| crystal | space group | method | formation energy from the elements [eV/atom] |
|---|---|---|---|
| BiNd<sub>2</sub>O<sub>2</sub> | I4/mmm | r2SCAN | -2.8 |
| V<sub>3</sub>Nb<sub>2</sub>Si<sub>4</sub> | P2<sub>1</sub>/c | r2SCAN | -0.7 |